## (O2)Zn2F5 in Cmmm
r²SCAN results
colour CIELAB (L*): 27
colour CIELAB (a*): 27
colour CIELAB (b*): -4
colour CIELAB (C*): 27

## Sc2ZrRu2 in Cmmm
r²SCAN results
colour CIELAB (L*): 75
colour CIELAB (a*): 5
colour CIELAB (b*): 4
colour CIELAB (C*): 7

## YCrB4 in Pbam
r²SCAN results
colour CIELAB (L*): 75
colour CIELAB (a*): 0.00
colour CIELAB (b*): 2
colour CIELAB (C*): 2

## SrNiIrP2 in I-4m2
r²SCAN results
colour CIELAB (L*): 66
colour CIELAB (a*): 11
colour CIELAB (b*): 6
colour CIELAB (C*): 12

## YNi8In3 in R3m
r²SCAN results
colour CIELAB (L*): 79
colour CIELAB (a*): 4
colour CIELAB (b*): 10
colour CIELAB (C*): 11

## Ba2Pt6BP in R-3m
r²SCAN results
colour CIELAB (L*): 77
colour CIELAB (a*): 1
colour CIELAB (b*): 5
colour CIELAB (C*): 5

## NiCu in P4/nmm
r²SCAN results
colour CIELAB (L*): 85
colour CIELAB (a*): 1
colour CIELAB (b*): 5
colour CIELAB (C*): 5

## Cu3CrS4 in P-43m
r²SCAN results
colour CIELAB (L*): 64
colour CIELAB (a*): -7
colour CIELAB (b*): -4
colour CIELAB (C*): 8

## BaScCr2O8 in P-3m1
r2SCAN+U results
colour CIELAB (L*): 44
colour CIELAB (a*): 2
colour CIELAB (b*): -8
colour CIELAB (C*): 8

## NiAu4Zn2 in I4/mmm
r²SCAN results
colour CIELAB (L*): 87
colour CIELAB (a*): 0.00
colour CIELAB (b*): 6
colour CIELAB (C*): 6

## Ni2Ga3 in P-3m1
r²SCAN results
colour CIELAB (L*): 75
colour CIELAB (a*): -1
colour CIELAB (b*): 0.00
colour CIELAB (C*): 1

## Ba2Pt4InAs3 in P-4m2
r²SCAN results
colour CIELAB (L*): 76
colour CIELAB (a*): -2
colour CIELAB (b*): 14
colour CIELAB (C*): 14

## YZr2Rh in Immm
r²SCAN results
colour CIELAB (L*): 80
colour CIELAB (a*): 1
colour CIELAB (b*): 4
colour CIELAB (C*): 4

## LiYCu2P2 in P-3m1
r²SCAN results
colour CIELAB (L*): 71
colour CIELAB (a*): 2
colour CIELAB (b*): 0.00
colour CIELAB (C*): 2

## ScMgZr2C in P4/mmm
r²SCAN results
colour CIELAB (L*): 75
colour CIELAB (a*): -4
colour CIELAB (b*): 2
colour CIELAB (C*): 5

## HfTiSi4 in Amm2
r²SCAN results
colour CIELAB (L*): 77
colour CIELAB (a*): -1
colour CIELAB (b*): 1
colour CIELAB (C*): 1

## Ca2RhPt3Ge4 in P-4m2
r²SCAN results
colour CIELAB (L*): 83
colour CIELAB (a*): -6
colour CIELAB (b*): 14
colour CIELAB (C*): 15

## NbCuGaAl in Pmmm
r²SCAN results
colour CIELAB (L*): 73
colour CIELAB (a*): 0.00
colour CIELAB (b*): 1
colour CIELAB (C*): 1

## BiIn2SnTe4 in P2/m
r2SCAN+rVV10 results
colour CIELAB (L*): 85
colour CIELAB (a*): 3
colour CIELAB (b*): 1
colour CIELAB (C*): 3

## MgRh2In2 in Imma
r²SCAN results
colour CIELAB (L*): 73
colour CIELAB (a*): 6
colour CIELAB (b*): 6
colour CIELAB (C*): 8

## Si2Te3 (silicon telluride) in P-31m
r2SCAN+rVV10 results
colour CIELAB (L*): 71
colour CIELAB (a*): -1
colour CIELAB (b*): -5
colour CIELAB (C*): 5

## Pt3Au in Pm-3m
r²SCAN results
colour CIELAB (L*): 88
colour CIELAB (a*): -2
colour CIELAB (b*): 6
colour CIELAB (C*): 6

## Ni4RhGa5 in P4/mmm
r²SCAN results
colour CIELAB (L*): 72
colour CIELAB (a*): 0.00
colour CIELAB (b*): 0.00
colour CIELAB (C*): 0.00

## Ba2Rh4InSn3 in P-4m2
r²SCAN results
colour CIELAB (L*): 80
colour CIELAB (a*): -5
colour CIELAB (b*): 6
colour CIELAB (C*): 8

## NaCu3F6 in Cmmm
r2SCAN+U results
colour CIELAB (L*): 30
colour CIELAB (a*): -3
colour CIELAB (b*): 7
colour CIELAB (C*): 8

## ScAg2Zn in I-4m2
r²SCAN results
colour CIELAB (L*): 78
colour CIELAB (a*): 2
colour CIELAB (b*): 11
colour CIELAB (C*): 11

## Pt5Si in C2/m
r²SCAN results
colour CIELAB (L*): 83
colour CIELAB (a*): 0.00
colour CIELAB (b*): 6
colour CIELAB (C*): 6

## WCrB2 in Amm2
r²SCAN results
colour CIELAB (L*): 79
colour CIELAB (a*): -2
colour CIELAB (b*): 4
colour CIELAB (C*): 5

## Mg2PdAl3 in R-3m
r²SCAN results
colour CIELAB (L*): 85
colour CIELAB (a*): 3
colour CIELAB (b*): -3
colour CIELAB (C*): 4

## LaYPt4 in F-43m
r²SCAN results
colour CIELAB (L*): 82
colour CIELAB (a*): -2
colour CIELAB (b*): 6
colour CIELAB (C*): 7

## CaIn2Ge in P4/mmm
r²SCAN results
colour CIELAB (L*): 90
colour CIELAB (a*): 1
colour CIELAB (b*): 2
colour CIELAB (C*): 2

## V4W2Al3 in P-1
r²SCAN results
colour CIELAB (L*): 78
colour CIELAB (a*): 0.00
colour CIELAB (b*): 0.00
colour CIELAB (C*): 1